{"compound": "ZrHfS₂Se₂", "space_group": "P-3m1", "method": "r2SCAN0", "theoretical max. energy gap near E_F [eV]": 1.769, "theoretical occupied-unoccupied gap [eV]": 1.769}